Crystal & Symmetry & System & Method & Remark & Fermi contact term for ⁶⁹Ga [MHz] & ⁶⁹Ga anisotropic hyperfine parameter b (A∥ = a + 2b) [MHz] \\
\hline
wurtzite GaN & P63mc & Ga on N's site, charge +3, spin 1/2, about Cs symmetry, nucleus: Ga with 4 N at 1.92 to 1.96 Å, 4.63 Å from the atom with the most spin, mean of 2 alike & HSE06 & this charge is never the stable one; the isotropic part lacks core polarization & 22.0 & 3.99 \\